amorphous SiO2 surface bearing 4.1 OH groups per nm², reaction O-H* + Si3H8 → O-SiH2(SiH3)* + SiH4, A = 1.45 nm², P = 10 Pa by transition-state theory on rev-vdW-DF2//r2SCAN+rVV10 (remark: this method missed its lab check on sticking probabilities; one patch of a glass that a learned potential made; the slab has a lower form; with estimated vibrations) → lg(k/s⁻¹) for the reaction starting from the adsorbed state, 250 °C -4.8